Relaxed structures from a DFT study of these cases:
- C on O's site with added H near the interface of amorphous HfO2 on amorphous InGaZnO4
- C on O's site near the interface of amorphous HfO2 on amorphous InGaZnO4

They can include metastable forms and reference structures, such as a clean host or a free molecule. Learned potentials proposed many of the starting structures, and made any amorphous part.

A periodic cell (CGa20HHf40In20O159Zn20, net moment 1 μB), relaxed in HSE06:
261
Lattice="11 0 0 0 11 0 0 0 26.3517" pbc="T T T"
O 7.871 1.061 0.052
O 6.063 8.429 0.101
In 1.733 9.34 0.215
O 4.383 5.743 0.423
O 5.177 0.103 0.467
Ga 0.897 4.355 0.715
O 3.438 8.297 0.655
In 9.513 2.194 0.864
O 10.416 5.639 0.885
Zn 5.24 2.042 0.993
O 0.209 8.003 1.105
O 7.676 9.793 1.513
Zn 7.001 7.544 1.599
O 7.214 5.463 1.669
In 4.821 9.587 1.81
In 9.727 9.595 1.823
O 0.755 10.343 1.799
In 1.897 1.067 1.901
O 0.814 2.886 2.002
O 1.873 5.401 1.961
Zn 7.271 0.609 2.056
O 3.665 2.165 2.197
Ga 9.022 5.532 2.224
In 3.647 6.627 2.189
O 6.631 2.455 2.346
O 8.808 7.474 2.333
Ga 0.662 6.784 2.436
O 9.245 0.926 2.647
O 9.253 3.688 2.617
O 5.358 7.77 2.76
O 3.188 10.459 2.821
Zn 2.955 3.797 2.885
Zn 6.205 4.251 2.864
O 1.98 7.852 3.107
O 5.852 10.872 3.376
O 4.521 4.901 3.45
Ga 1.577 9.639 3.547
O 10.493 5.931 3.617
Zn 4.225 0.941 3.705
Zn 8.15 2.481 3.818
In 0.114 3.856 3.793
O 10.388 9.358 3.852
O 1.219 0.641 4.095
O 7.666 5.955 4.519
In 9.161 7.63 4.475
In 10.188 0.406 4.575
O 2.006 4.029 4.579
In 5.817 7.147 4.707
Ga 6.823 10.37 4.826
O 3.705 6.838 4.908
O 7.265 8.64 4.919
O 6.8 3.241 5.062
O 8.175 0.628 5.243
O 10.198 2.652 5.191
O 3.749 1.708 5.401
O 2.069 9.452 5.41
In 3.644 4.844 5.538
Ga 7.266 4.798 5.899
In 2.024 0.641 6.08
Zn 5.449 2.137 6.066
Ga 3.007 8.019 6.07
O 5.961 0.052 6.319
O 5.64 5.609 6.298
O 10.953 10.746 6.483
C 9.667 7.649 6.591
O 4.717 8.457 6.74
Zn 0.458 8.836 6.676
Ga 10.604 3.022 6.953
Ga 7.725 0.927 7.089
H 9.074 8.428 7.081
O 1.75 7.387 7.254
O 8.29 4.819 7.44
O 0.029 4.726 7.468
Ga 4.852 10.131 7.472
O 0.987 1.906 7.593
O 3.279 4.531 7.556
O 6.457 2.185 7.726
Ga 9.711 6.046 7.654
Zn 5.523 6.946 7.731
O 3.111 10.705 7.701
O 9.181 2.114 7.776
Zn 1.706 5.59 8.071
O 8.436 10.536 8.072
In 10.374 0.337 8.435
O 7.139 7.28 8.722
O 0.581 9.489 8.832
In 7.772 3.409 8.945
O 5.719 10.391 9.043
Zn 1.995 2.247 9.165
Ga 4.171 4.526 9.258
O 4.476 6.424 9.269
In 7.513 9.187 9.312
Ga 2.348 9.989 9.257
O 10.247 6.596 9.412
Zn 5.472 1.371 9.456
O 3.901 2.677 9.542
O 6.072 4.463 10.009
O 3.598 8.888 10.01
O 2.36 5.387 10.104
Ga 10.872 8.283 10.068
O 2.116 0.457 10.278
O 7.145 1.931 10.311
O 10.071 0.871 10.392
In 6.289 6.577 10.561
Ga 3.126 7.119 10.558
O 9.25 8.985 10.606
O 8.934 3.935 10.671
Ga 9.573 5.656 10.844
O 1.331 2.741 10.95
O 1.369 7.884 11.082
O 6.44 8.764 11.113
Ga 4.87 9.824 11.112
O 4.985 0.649 11.293
In 8.32 0.674 11.393
Zn 0.62 0.591 11.563
In 3.35 1.841 11.568
Ga 1.673 4.396 11.631
O 8.123 6.42 11.648
Zn 6.785 3.371 11.706
O 10.964 5.171 11.937
O 4.514 6.717 11.88
O 3.456 3.911 12.151
In 9.84 3.231 12.52
In 8.57 8.438 12.555
O 0.263 9.935 12.579
O 4.203 9.398 12.795
O 7.915 2.162 12.917
Ga 4.436 5.208 12.899
Ga 1.027 8.31 12.964
O 8.078 10.499 13.026
O 10.76 1.549 13.198
O 6.161 4.525 13.166
O 2.621 1.015 13.319
O 10.366 7.464 13.355
O 1.986 6.688 13.456
Zn 5.514 8.27 13.502
O 1.148 3.902 13.611
Zn 7.727 5.807 13.742
O 7.217 7.65 13.861
O 9.364 4.609 14.016
Zn 10.261 10.713 13.969
Hf 0.214 5.715 14.141
Zn 3.244 10.32 14.148
Hf 1.419 2.109 14.476
Hf 7.413 0.971 14.646
O 4.238 5.51 14.724
O 1.827 8.848 14.744
O 5.647 2.259 15.093
Hf 2.973 7.139 15.269
O 4.702 8.203 15.333
Hf 5.654 4.238 15.412
O 8.954 10.888 15.404
O 0.653 0.311 15.52
O 8.428 2.358 15.733
O 7.328 5.199 15.693
O 6.074 10.827 15.725
O 1.637 5.663 15.832
O 2.867 2.61 15.85
O 0.088 2.787 15.943
O 10.193 6.011 15.924
O 3.33 10.736 16.053
Hf 9.176 4.27 16.21
Hf 4.512 1.254 16.532
Hf 9.996 1.156 16.585
Hf 1.307 9.733 16.718
Hf 5.836 9.03 16.778
O 7.513 8.046 16.944
O 2.397 7.856 17.138
O 10.802 8.258 17.138
O 5.373 4.287 17.345
Hf 0.592 6.409 17.449
Hf 1.756 3.349 17.482
O 10.876 4.336 17.66
O 10.479 10.602 17.822
O 5.094 7.409 17.92
O 5.844 1.471 18.039
O 8.304 4.617 17.976
Hf 9.041 8.755 18.143
Hf 6.749 6.109 18.162
O 9.334 1.976 18.312
O 3.466 2.278 18.259
O 2.254 10.26 18.353
O 5.098 9.925 18.51
O 2.099 5.145 18.552
O 7.96 10.402 18.563
O 1.03 1.979 18.661
Hf 3.544 8.502 19.014
Hf 5.212 3.211 19.152
O 8.129 7.184 19.206
Hf 9.828 3.771 19.314
O 10.59 6.132 19.327
Hf 9.673 0.408 19.65
Hf 6.311 0.254 19.743
Hf 2.557 0.84 19.68
O 5.845 5.287 19.707
O 1.669 7.77 19.687
O 9.985 8.97 19.971
O 6.834 2.501 20.165
O 4.554 1.275 20.366
Hf 1.381 5.768 20.372
O 0.527 0.173 20.613
O 8.645 4.771 20.556
O 2.998 9.922 20.61
O 0.425 4.033 20.722
O 4.263 7.597 20.66
O 9.705 2.192 20.765
O 4.17 3.832 20.791
O 8.104 0.175 20.919
Hf 9.262 6.685 20.919
Hf 0.804 9.124 21.032
O 2.276 2.001 21.376
O 5.989 9.924 21.435
Hf 4.675 5.723 21.592
Hf 7.511 3.55 21.734
O 0.17 7.035 21.744
Hf 0.389 2.235 21.867
O 7.915 7.834 21.858
O 2.549 5.931 21.98
Hf 4.19 9.226 22.246
Hf 4.122 2.334 22.314
O 6.518 5.22 22.285
Hf 7.903 9.784 22.386
O 2.086 8.69 22.595
O 10.069 9.568 22.567
O 4.036 0.226 22.833
O 6.152 2.425 22.876
O 8.966 5.666 22.867
O 5.098 7.396 23.087
O 4.156 4.294 23.207
O 8.681 2.93 23.261
O 0.613 0.825 23.449
Hf 1.544 6.968 23.441
O 0.387 3.394 23.518
Hf 7.257 6.738 23.554
O 8.508 0.127 24.005
O 7.263 8.771 24.109
O 3.257 2.119 24.281
Hf 9.697 4.43 24.342
Hf 10.395 10.435 24.362
O 3.966 9.274 24.497
O 6.117 0.318 24.57
Hf 7.295 2.007 24.578
O 0.107 6.032 24.587
O 2.968 6.353 24.689
Hf 4.12 0.247 24.857
O 5.903 5.855 24.882
O 0.621 8.647 24.878
Hf 1.201 2.077 24.997
Hf 4.011 4.374 25.169
O 8.505 6.35 25.262
Hf 4.591 7.436 25.314
O 8.26 3.596 25.628
O 5.573 3.085 25.722
Hf 10.171 7.29 25.848
Hf 7.278 10.036 25.776
O 10.773 0.841 25.901
O 10.757 3.368 25.936
O 9.31 9.26 25.881
O 2.272 3.701 25.993
O 2.373 0.4 26.095
Zn 6.888 4.855 26.224

A periodic cell (CGa20HHf40In20O159Zn20, charge -1), relaxed in HSE06:
261
Lattice="11 0 0 0 11 0 0 0 26.3517" pbc="T T T"
O 7.897 1.091 0.057
O 6.062 8.439 0.102
In 1.715 9.345 0.231
O 4.359 5.747 0.407
O 5.169 0.124 0.484
O 3.428 8.306 0.634
Ga 0.855 4.343 0.707
O 10.378 5.622 0.844
In 9.569 2.149 0.922
Zn 5.223 2.073 1.028
O 0.189 7.981 1.11
O 7.676 9.812 1.509
O 7.208 5.48 1.63
Zn 6.982 7.541 1.618
In 4.803 9.598 1.818
O 0.729 10.339 1.785
In 1.876 1.05 1.942
In 9.71 9.556 1.863
O 0.729 2.841 1.964
O 1.847 5.373 1.953
Zn 7.252 0.634 2.058
O 3.63 2.165 2.214
Ga 9.007 5.522 2.208
In 3.62 6.627 2.166
O 6.604 2.487 2.373
Ga 0.649 6.771 2.449
O 8.79 7.473 2.376
O 9.222 3.674 2.609
O 9.224 0.916 2.682
O 5.315 7.77 2.745
O 3.162 10.438 2.838
Zn 2.989 3.816 2.901
Zn 6.27 4.318 2.958
O 1.979 7.839 3.084
O 5.837 10.886 3.374
O 4.521 4.941 3.463
O 10.479 5.882 3.582
Ga 1.535 9.61 3.59
Zn 4.198 0.927 3.726
Zn 8.137 2.463 3.84
In 0.102 3.831 3.783
O 10.423 9.354 3.854
O 1.216 0.636 4.092
O 7.524 5.853 4.417
In 9.107 7.568 4.531
In 10.186 0.385 4.603
O 1.998 4.015 4.566
In 5.736 7.127 4.703
Ga 6.8 10.352 4.827
O 7.187 8.613 4.861
O 3.634 6.838 4.975
O 6.786 3.2 5.097
O 10.189 2.65 5.193
O 8.167 0.598 5.25
O 3.724 1.686 5.42
O 2.024 9.419 5.45
In 3.604 4.845 5.574
Ga 7.233 4.786 5.901
In 2.002 0.609 6.106
Zn 5.422 2.119 6.086
Ga 2.981 8.027 6.173
O 5.96 0.05 6.328
O 5.608 5.593 6.319
O 10.976 10.815 6.498
C 9.705 7.68 6.554
O 4.739 8.465 6.739
Zn 0.329 8.777 6.72
H 8.869 8.272 6.938
Ga 10.617 3.03 6.954
Ga 7.726 0.937 7.087
O 0.04 4.736 7.45
O 8.284 4.819 7.416
O 1.881 7.429 7.485
Ga 4.865 10.127 7.489
O 0.998 1.935 7.625
O 3.259 4.484 7.586
Ga 9.725 6.081 7.564
O 6.447 2.179 7.739
Zn 5.516 6.949 7.732
O 3.129 10.705 7.719
O 9.18 2.13 7.769
Zn 1.702 5.598 8.1
O 8.432 10.578 8.11
In 10.381 0.359 8.442
O 7.127 7.274 8.73
In 7.78 3.422 8.926
O 0.585 9.546 8.866
O 5.731 10.378 9.063
Zn 2.02 2.249 9.181
Ga 4.173 4.516 9.27
O 4.483 6.412 9.275
In 7.543 9.171 9.294
Ga 2.361 9.976 9.263
O 10.253 6.584 9.387
Zn 5.494 1.364 9.46
O 3.924 2.666 9.57
O 6.081 4.461 10.019
Ga 10.883 8.264 10.013
O 3.62 8.887 10.028
O 2.387 5.361 10.14
O 2.166 0.45 10.3
O 7.163 1.942 10.303
O 10.081 0.899 10.408
Ga 3.132 7.115 10.537
In 6.298 6.574 10.56
O 9.272 8.98 10.595
O 8.94 3.934 10.665
Ga 9.592 5.653 10.818
O 1.347 2.724 10.976
O 1.373 7.874 11.061
O 6.477 8.762 11.122
Ga 4.901 9.821 11.109
O 5.039 0.645 11.319
In 8.316 0.667 11.375
Zn 0.641 0.598 11.55
In 3.387 1.822 11.578
O 8.14 6.407 11.642
Zn 6.8 3.376 11.694
Ga 1.694 4.38 11.653
O 10.973 5.159 11.934
O 4.529 6.717 11.882
O 3.479 3.887 12.182
In 9.849 3.224 12.495
In 8.568 8.43 12.526
O 0.308 9.954 12.586
O 4.227 9.4 12.796
O 7.923 2.158 12.912
Ga 4.454 5.206 12.892
Ga 1.037 8.311 12.935
O 8.118 10.499 13.022
O 10.776 1.56 13.211
O 6.179 4.522 13.169
O 2.657 1.02 13.342
O 10.377 7.47 13.343
O 1.994 6.697 13.45
Zn 5.527 8.253 13.493
O 1.173 3.914 13.619
Zn 7.746 5.802 13.723
O 7.233 7.645 13.857
Zn 10.257 10.714 13.944
O 9.379 4.601 14.009
Hf 0.22 5.722 14.127
Zn 3.26 10.313 14.147
Hf 1.433 2.113 14.468
Hf 7.428 0.977 14.637
O 4.251 5.516 14.719
O 1.841 8.85 14.747
O 5.662 2.263 15.094
Hf 2.981 7.144 15.262
O 4.714 8.203 15.332
Hf 5.667 4.243 15.403
O 8.966 10.892 15.399
O 0.672 0.317 15.522
O 8.444 2.362 15.723
O 7.34 5.204 15.685
O 6.089 10.833 15.723
O 1.646 5.67 15.827
O 2.881 2.612 15.854
O 0.109 2.792 15.947
O 10.202 6.017 15.914
O 3.352 10.733 16.058
Hf 9.187 4.275 16.198
Hf 4.523 1.26 16.53
Hf 10.011 1.158 16.574
Hf 1.32 9.738 16.71
Hf 5.843 9.039 16.772
O 7.519 8.051 16.936
O 2.407 7.859 17.138
O 10.81 8.265 17.13
O 5.388 4.295 17.341
Hf 0.599 6.415 17.438
Hf 1.764 3.353 17.477
O 10.883 4.344 17.655
O 10.486 10.606 17.815
O 5.103 7.418 17.919
O 5.855 1.48 18.041
O 8.311 4.618 17.963
Hf 9.047 8.76 18.134
Hf 6.752 6.112 18.152
O 9.339 1.973 18.3
O 3.475 2.286 18.261
O 2.26 10.27 18.351
O 2.103 5.153 18.548
O 5.106 9.934 18.509
O 7.963 10.403 18.556
O 1.037 1.989 18.662
Hf 3.55 8.512 19.012
Hf 5.222 3.221 19.153
O 8.133 7.19 19.2
Hf 9.832 3.763 19.3
O 10.594 6.15 19.316
Hf 9.683 0.405 19.643
Hf 6.318 0.261 19.74
Hf 2.564 0.849 19.681
O 5.846 5.298 19.698
O 1.674 7.783 19.687
O 9.988 8.993 19.96
O 6.842 2.517 20.174
O 4.564 1.282 20.367
Hf 1.379 5.777 20.363
O 8.642 4.769 20.527
O 0.538 0.176 20.607
O 3.008 9.934 20.609
O 9.723 2.188 20.746
O 0.42 4.046 20.718
O 4.265 7.605 20.653
O 4.175 3.839 20.787
O 8.11 0.178 20.912
Hf 9.26 6.676 20.908
Hf 0.804 9.132 21.029
O 2.28 2.01 21.378
O 5.995 9.93 21.431
Hf 4.671 5.733 21.588
Hf 7.525 3.567 21.743
O 0.163 7.041 21.736
Hf 0.392 2.244 21.869
O 7.93 7.836 21.858
O 2.546 5.94 21.971
Hf 4.194 9.241 22.25
Hf 4.13 2.344 22.318
O 6.51 5.23 22.278
Hf 7.91 9.786 22.383
O 2.086 8.7 22.59
O 10.074 9.572 22.56
O 4.049 0.243 22.839
O 8.947 5.631 22.837
O 6.165 2.445 22.886
O 5.092 7.405 23.076
O 8.725 2.895 23.227
O 4.15 4.302 23.202
O 0.612 0.826 23.442
Hf 1.541 6.976 23.435
O 0.405 3.4 23.515
Hf 7.251 6.744 23.554
O 8.511 0.13 24.002
O 7.245 8.787 24.098
O 3.258 2.132 24.284
Hf 9.69 4.43 24.327
Hf 10.398 10.431 24.365
O 3.98 9.289 24.485
O 6.123 0.336 24.591
Hf 7.331 2.004 24.567
O 0.103 6.032 24.564
O 2.963 6.365 24.677
Hf 4.125 0.261 24.871
O 5.895 5.876 24.877
O 0.624 8.647 24.875
Hf 1.197 2.069 24.999
Hf 3.98 4.378 25.166
O 8.509 6.392 25.216
Hf 4.59 7.449 25.309
O 8.203 3.65 25.537
O 5.534 3.109 25.75
Hf 10.171 7.29 25.831
Hf 7.284 10.04 25.782
O 10.783 0.818 25.894
O 10.716 3.343 25.918
O 9.305 9.257 25.867
O 2.236 3.709 25.983
O 2.376 0.402 26.092
Zn 6.812 4.818 26.232

A periodic cell (CGa20HHf40In20O159Zn20, charge +4, net moment 1 μB), relaxed in HSE06:
261
Lattice="11 0 0 0 11 0 0 0 26.3517" pbc="T T T"
O 7.874 1 0.076
O 6.052 8.386 0.099
In 1.786 9.317 0.213
O 4.547 5.556 0.347
O 5.215 0.082 0.467
Ga 0.963 4.347 0.739
O 3.447 8.206 0.698
In 9.494 2.17 0.819
Zn 5.286 2.014 0.983
O 10.487 5.628 0.962
O 0.26 8.019 1.162
Zn 7.029 7.49 1.534
O 7.661 9.72 1.537
O 7.201 5.404 1.673
In 1.95 1.101 1.822
In 4.896 9.547 1.778
In 9.746 9.634 1.797
O 0.813 10.307 1.887
O 1.934 5.492 1.956
In 3.795 6.478 1.963
Zn 7.298 0.563 2.067
O 0.944 2.958 2.087
O 3.719 2.194 2.193
Ga 9.006 5.444 2.171
O 8.836 7.419 2.254
O 6.639 2.423 2.392
Ga 0.612 6.736 2.423
O 9.348 0.759 2.525
O 9.255 3.617 2.65
O 5.348 7.716 2.731
O 3.292 10.495 2.771
Zn 6.155 4.234 2.904
Zn 2.929 3.753 2.954
O 1.839 7.901 3.315
O 5.894 10.827 3.402
O 4.485 5.002 3.49
Ga 1.743 9.826 3.533
Zn 4.341 0.993 3.683
O 10.464 5.938 3.672
In 0.093 3.872 3.834
Zn 8.033 2.523 3.881
H 2.419 7.507 4.028
O 1.254 0.688 4.057
O 10.239 9.28 4.158
In 8.979 7.549 4.373
In 10.182 0.563 4.483
O 7.566 5.961 4.468
O 1.977 4.128 4.601
In 5.731 7.221 4.678
Ga 6.86 10.412 4.884
O 6.62 3.324 5.04
O 3.528 7.058 5.021
O 7.246 8.648 4.982
O 8.141 0.798 5.147
O 10.153 2.662 5.197
O 3.781 1.793 5.35
O 2.147 9.609 5.409
In 3.591 4.986 5.521
Ga 7.118 4.845 5.877
Zn 0.158 9.118 5.924
In 2.086 0.793 6.08
Zn 5.417 2.193 6.177
Ga 3.128 8.34 6.246
O 5.988 0.172 6.347
O 5.575 5.797 6.278
O 10.984 10.971 6.383
O 4.812 8.637 6.859
Ga 10.614 2.913 6.967
Ga 9.687 5.922 7.032
Ga 7.756 0.998 7.072
O 0.051 4.688 7.219
O 8.274 4.798 7.291
C 0.63 7.765 7.291
O 3.296 4.623 7.506
O 1.883 7.492 7.46
O 1.11 2.008 7.557
Ga 4.989 10.306 7.634
O 8.411 10.369 7.624
Zn 5.72 7.112 7.745
O 3.215 10.824 7.708
O 6.56 2.28 7.801
O 9.266 2.016 7.904
O 10.846 7.103 8.046
Zn 1.617 5.332 8.179
In 10.275 0.123 8.34
O 7.335 7.39 8.708
O 0.729 9.699 9.028
In 7.858 3.567 9.096
Ga 4.282 4.693 9.13
Zn 2.014 2.416 9.151
O 4.545 6.652 9.227
O 5.887 10.637 9.182
In 7.752 9.308 9.316
Ga 2.472 10.249 9.311
Zn 5.61 1.669 9.534
O 3.902 2.874 9.57
O 6.107 4.636 9.666
O 2.458 5.543 9.942
O 3.739 9.162 10.048
O 9.525 4.255 10.139
O 9.399 10.454 10.152
O 2.088 0.711 10.307
In 6.364 6.638 10.511
Ga 3.286 7.331 10.514
O 7.411 2.109 10.58
O 9.661 7.76 10.582
Ga 0.04 8.95 10.592
Ga 9.675 5.94 10.825
O 1.187 3.053 10.855
O 1.601 7.891 11.13
O 6.598 8.843 11.053
Ga 5.106 10.064 11.079
O 4.996 1.003 11.334
Ga 1.767 4.712 11.432
In 3.246 2.073 11.592
In 8.391 0.568 11.68
O 8.024 6.06 11.67
Zn 0.809 0.575 11.78
O 0.119 5.404 11.928
O 4.593 6.758 11.884
In 10.3 3.384 12.146
Zn 6.31 2.633 12.152
O 3.313 4.074 12.207
O 0.333 9.748 12.285
O 10.17 1.386 12.416
In 8.584 7.971 12.654
O 4.487 9.674 12.787
O 8.537 9.944 12.919
Ga 4.421 5.272 12.965
Ga 1.151 8.121 12.984
O 2.212 1.073 13.12
O 7.126 1.284 13.224
O 5.952 4.194 13.207
O 2.076 6.51 13.496
O 10.478 7.415 13.525
Zn 5.507 8.237 13.457
Zn 7.611 5.415 13.615
O 0.918 3.61 13.716
O 9.374 4.44 13.828
O 7.057 7.29 13.804
Zn 10.062 10.328 13.886
Zn 3.177 10.373 13.928
Hf 0.239 5.56 14.197
O 1.904 8.825 14.614
Hf 1.253 1.901 14.776
O 4.245 5.493 14.803
Hf 6.83 0.891 15.104
O 0.12 0.045 15.253
Hf 2.983 7.135 15.317
O 4.7 8.169 15.291
O 5.122 2.177 15.386
Hf 5.543 4.132 15.513
O 2.625 0.186 15.589
O 7.295 4.981 15.58
O 8.324 10.674 15.603
O 10.527 2.47 15.731
O 7.954 2.283 15.948
O 1.611 5.703 15.872
O 10.122 5.84 15.894
O 5.404 10.68 15.972
O 2.483 2.67 16.126
Hf 9.083 4.068 16.106
Hf 9.559 0.892 16.57
Hf 1.291 9.829 16.662
Hf 4.064 1.08 16.81
Hf 5.826 8.834 16.834
O 7.509 7.853 17.004
O 2.384 8.05 17.119
O 10.731 8.24 17.08
Hf 0.457 6.371 17.402
O 5.431 4.321 17.451
O 10.937 4.196 17.584
O 10.722 10.694 17.794
Hf 1.825 3.46 17.855
O 8.351 4.569 17.934
O 5.023 7.284 17.879
O 2.632 10.674 18.029
O 5.732 1.355 18.081
Hf 6.804 6.013 18.188
Hf 9.036 8.66 18.182
O 9.325 1.898 18.329
O 8.107 10.418 18.445
O 3.468 2.337 18.452
O 2.123 5.324 18.593
O 5.227 9.731 18.634
O 1.009 2.13 19.031
Hf 3.583 8.434 19.045
Hf 5.306 3.163 19.192
Hf 9.859 3.67 19.265
O 10.574 6.139 19.282
O 8.135 7.153 19.281
Hf 6.326 0.188 19.747
Hf 9.758 0.364 19.667
O 1.656 7.85 19.703
Hf 2.57 0.836 19.821
O 5.907 5.267 19.77
O 10.034 9.068 19.931
O 6.9 2.433 20.184
O 4.602 1.206 20.449
Hf 1.37 5.868 20.406
O 8.669 4.689 20.511
O 3.004 9.896 20.544
O 0.616 0.15 20.651
O 0.409 4.118 20.747
O 4.275 7.538 20.66
O 9.715 2.16 20.802
O 4.242 3.78 20.8
O 8.14 0.074 20.873
Hf 9.272 6.569 20.933
Hf 0.786 9.124 21.101
O 2.33 2.03 21.49
O 6.017 9.88 21.488
Hf 4.738 5.66 21.588
Hf 7.598 3.49 21.751
O 0.167 7.039 21.76
Hf 0.424 2.314 21.859
O 8.001 7.798 21.881
O 2.57 5.904 21.998
Hf 4.207 9.191 22.249
Hf 4.195 2.297 22.328
O 6.588 5.178 22.29
Hf 7.926 9.746 22.394
O 2.129 8.654 22.612
O 10.124 9.557 22.581
O 4.02 0.181 22.855
O 6.222 2.379 22.891
O 9.024 5.584 22.863
O 5.119 7.379 23.083
O 4.212 4.262 23.184
O 8.74 2.899 23.32
O 0.613 0.849 23.453
Hf 1.594 6.924 23.463
O 0.435 3.418 23.552
Hf 7.349 6.686 23.555
O 8.539 0.091 24.023
O 7.318 8.713 24.136
O 3.331 2.121 24.336
Hf 9.733 4.417 24.394
Hf 10.433 10.438 24.363
O 3.992 9.232 24.522
O 6.149 0.261 24.557
Hf 7.335 1.959 24.585
O 0.161 6.021 24.639
O 3.012 6.296 24.726
O 6.001 5.838 24.839
Hf 4.161 0.211 24.862
O 0.651 8.64 24.908
Hf 1.223 2.077 24.988
Hf 4.031 4.254 25.127
Hf 4.661 7.381 25.212
O 8.6 6.3 25.271
O 5.637 3.025 25.704
O 8.306 3.544 25.698
Hf 7.301 9.991 25.774
O 10.829 0.83 25.938
Hf 10.22 7.294 25.877
O 9.354 9.258 25.926
O 10.806 3.357 25.986
O 2.308 3.659 26.029
O 2.409 0.359 26.122
Zn 6.837 4.762 26.228
